DFT (r2SCAN) predicts that KNa2Nb2O4 (space group R-3m, No. 166) has a ρ of 4.63 g/cm3, a cohesive energy per atom of 5.10 eV/atom and an electronic density of states at the Fermi level N(EF) of 0.039 per eV per atom.